Simulation summary

Formula; Space group; Theory; Result
Ti₆Ge₂Sb; P6̄2m; r²SCAN; "dNN(Ti–Ge) 2.58 Å; dNN(Ti–Sb) 2.64 Å"
C₁₀H₁₂O₃N₂; P1; r2SCAN+rVV10; "dNN(H–N) 1.02 Å; dNN(C–H) 1.07 Å; dNN(C–N) 1.17 Å; closest C–C contact distance 1.20 Å; dNN(C–O) 1.21 Å"
ordered W₀.₂₅Mo₀.₇₅; Immm; r²SCAN; "closest Mo–Mo contact distance 2.73 Å; dNN(W–Mo) 2.73 Å"
Mn₂AtCl₃; P3̄m1; r2SCAN+U+rVV10; "dNN(Mn–Cl) 2.57 Å; dNN(Mn–At) 2.95 Å"
TlUV₂O₈; P3̄m1; r2SCAN+U; "dNN(V–O) 1.61 Å; dNN(U–O) 2.14 Å; dNN(Tl–O) 3.04 Å"
ordered Rb₀.₂₅Na₀.₇₅CaCl₃; Im3̄; r2SCAN+rVV10; "dNN(Ca–Cl) 2.71 Å; dNN(Na–Cl) 2.73 Å; dNN(Rb–Cl) 3.63 Å"
BaZn2SnGe; I4mm; r²SCAN; "dNN(Zn–Ge) 2.65 Å; dNN(Sn–Ge) 2.74 Å; dNN(Ba–Zn) 3.50 Å"
Mg4InGa; C2/m; r²SCAN; "dNN(Mg–Ga) 2.97 Å; closest Mg–Mg contact distance 2.99 Å; dNN(Mg–In) 3.09 Å"
Np₂Au₃Al₄Si₂; Cmmm; r²SCAN; "closest Si–Si contact distance 2.41 Å; dNN(Au–Si) 2.44 Å; dNN(Au–Al) 2.57 Å; dNN(Np–Si) 3.10 Å"
NaPu₂Cl₈; C2/m; r2SCAN+rVV10; "dNN(Pu–Cl) 2.56 Å; dNN(Na–Cl) 2.64 Å"
CaGeBr4; C2/m; r2SCAN+rVV10; "dNN(Ge–Br) 2.81 Å; dNN(Ca–Br) 2.87 Å"
Fe5Pt6Zn; C2/m; r²SCAN; "closest Fe–Fe contact distance 2.54 Å; dNN(Fe–Pt) 2.63 Å; dNN(Pt–Zn) 2.64 Å"
Hf₂CuZn₃; Fmmm; r²SCAN; "dNN(Cu–Zn) 2.44 Å; dNN(Hf–Zn) 2.88 Å"
Mg₆ZnBi; Amm2; r²SCAN; "dNN(Mg–Zn) 2.85 Å; closest Mg–Mg contact distance 3.03 Å; dNN(Mg–Bi) 3.10 Å"
CoGe₁₃Si₁₇P; Pm; r²SCAN; "dNN(Co–P) 2.22 Å; dNN(Co–Si) 2.22 Å; dNN(Si–P) 2.29 Å; closest Si–Si contact distance 2.34 Å; dNN(Ge–Si) 2.39 Å"
Rh₃Zn; Cmmm; r²SCAN; "closest Rh–Rh contact distance 2.67 Å; dNN(Rh–Zn) 2.67 Å"
TiAu₈Zn₂; C2/m; r²SCAN; "dNN(Au–Zn) 2.70 Å; closest Au–Au contact distance 2.81 Å; dNN(Ti–Au) 2.82 Å"
rock-salt lead telluride; Fm3̄m; r2SCAN+rVV10; dNN(Pb–Te) 3.25 Å
MgZrPt; Pnma; r²SCAN; "dNN(Zr–Pt) 2.66 Å; dNN(Mg–Pt) 2.69 Å"
ZrCuB; Cmcm; r²SCAN; "closest B–B contact distance 1.80 Å; dNN(Cu–B) 2.47 Å; dNN(Zr–B) 2.49 Å"
Co₂ScSnO₆; R3; r2SCAN+U; "dNN(Co–O) 1.95 Å; dNN(Sn–O) 2.04 Å; dNN(Sc–O) 2.05 Å"
Ag2GaAl2; P-3m1; r²SCAN; "closest Al–Al contact distance 2.75 Å; dNN(Ag–Al) 2.77 Å; dNN(Ag–Ga) 2.86 Å"
AuNp(PO4)2; P-1; r²SCAN; "dNN(P–O) 1.50 Å; dNN(Au–O) 2.00 Å; dNN(Np–O) 2.13 Å"
WPt₁₂Al₃; P4/mmm; r²SCAN; "dNN(Pt–Al) 2.66 Å; closest Pt–Pt contact distance 2.75 Å; dNN(W–Pt) 2.75 Å"